According to DFT (r2SCAN), La2Pd6Sn [P-3m1] has an electrons per atom (filled shells, La 5d) of 2.0, a band centre from the Fermi level (filled shells, La 5d) of -2.83 eV, an electrons per atom (filled shells, La 4f) of 0.2, a band centre from the Fermi level (filled shells, La 4f) of -2.36 eV, an electrons per atom (filled shells, Pd 4d) of 9.3 and a band centre from the Fermi level (filled shells, Pd 4d) of -3.03 eV.
At the r2SCAN+rVV10 level, KGeBrF2 [#11] shows an electrons per atom (filled shells, K 3p) of 6.0, a band centre from the valence band top (filled shells, K 3p) of -11.83 eV, an electrons per atom (filled shells, Ge 4s) of 1.6, a band centre from the valence band top (filled shells, Ge 4s) of -4.63 eV, an electrons per atom (filled shells, Ge 4p) of 1.2 and a band centre from the valence band top (filled shells, Ge 4p) of -3.01 eV.
According to DFT (r2SCAN), Nb2W2Mo3 [C2/m] has an electrons per atom (filled shells, Nb 4d) of 4.2, a band centre from the Fermi level (filled shells, Nb 4d) of -2.32 eV, an electrons per atom (filled shells, W 5d) of 4.8, a band centre from the Fermi level (filled shells, W 5d) of -2.63 eV, an electrons per atom (filled shells, Mo 4d) of 5.2 and a band centre from the Fermi level (filled shells, Mo 4d) of -2.55 eV.
According to DFT (r2SCAN), InSnO2 [R-3m] has an electrons per atom (filled shells, In 5s) of 0.6, a band centre from the Fermi level (filled shells, In 5s) of -6.74 eV, an electrons per atom (filled shells, In 5p) of 0.7, a band centre from the Fermi level (filled shells, In 5p) of -4.99 eV, an electrons per atom (filled shells, Sn 5s) of 1.5 and a band centre from the Fermi level (filled shells, Sn 5s) of -6.30 eV.
According to DFT (r2SCAN), PbBi2Ta2O9 [Cmcm] has an electrons per atom (filled shells, Bi 6p) of 1.3, a band centre from the valence band top (filled shells, Bi 6p) of -3.70 eV, an electrons per atom (filled shells, Ta 5d) of 2.3, a band centre from the valence band top (filled shells, Ta 5d) of -4.20 eV, an electrons per atom (filled shells, O 2p) of 4.9 and a band centre from the valence band top (filled shells, O 2p) of -2.77 eV.
At the DFT (r2SCAN) level, Na2Ca3PbO6 [C2/m] shows an electrons per atom (filled shells, Pb 6s) of 1.1, a band centre from the valence band top (filled shells, Pb 6s) of -6.52 eV, an electrons per atom (filled shells, Pb 6p) of 1.0, a band centre from the valence band top (filled shells, Pb 6p) of -2.53 eV, an electrons per atom (filled shells, O 2p) of 5.2 and a band centre from the valence band top (filled shells, O 2p) of -1.01 eV.
At the r2SCAN+rVV10 level, C12H20CuN10O6 [#2] shows an electrons per atom (filled shells, N 2p) of 3.3, a band centre from the valence band top (filled shells, N 2p) of -5.68 eV, an electrons per atom (filled shells, H 1s) of 0.6 and a band centre from the valence band top (filled shells, H 1s) of -5.95 eV.
According to DFT (r2SCAN), Cu5Sn [C2] has an electrons per atom (filled shells, Cu 3d) of 9.8, a band centre from the Fermi level (filled shells, Cu 3d) of -3.24 eV, an electrons per atom (filled shells, Sn 5s) of 1.5, a band centre from the Fermi level (filled shells, Sn 5s) of -8.56 eV, an electrons per atom (filled shells, Sn 5p) of 3.4 and a band centre from the Fermi level (filled shells, Sn 5p) of -4.38 eV.